First-principles data

According to DD-PBE0 on HSE06 geometries, B on Si's site next to interstitial F in 4H-SiC (P63mc) (4H polytype, charge -1, spin 1/2, on the quasi-cubic site of Si, about C1 symmetry, nucleus: Si with 4 C at 1.83 to 1.91 Å, 1.83 Å from the atom with the most spin) (remark: this charge is never the stable one) has an integrated spin magnetization in the atom's Voronoi volume of 0.010 electrons. According to HSE06, the Au-Se pair (Au_Si–Se_Si) in silicon (charge +1, spin 1, about C3v symmetry, nucleus: Si with 3 Si at 2.33 to 2.34 Å and 1 Au at 2.40 Å, 2.4 Å from the atom with the most spin, mean of 3 alike) (remark: the ground state is unsure) has an integrated spin magnetization in the atom's Voronoi volume of 0.264 electrons, a net s-electron spin within the atom's projector augmented-wave sphere of 0.012 electrons, a N_p↑ − N_p↓ in the atom's PAW sphere of 0.096 electrons and a d-orbital spin population in the atom's PAW sphere of 0.004 electrons. According to HSE06, Sn on Hf's site next to interstitial Cu in monoclinic HfO2 (P21/c) (charge +2, spin 1/2, about C1 symmetry, nucleus: Hf with 7 O at 2.04 to 2.23 Å and 1 Cu at 2.56 Å, 2.56 Å from the atom with the most spin) has an integrated spin magnetization in the atom's Voronoi volume of -0.005 electrons and a d-orbital spin population in the atom's PAW sphere of -0.004 electrons.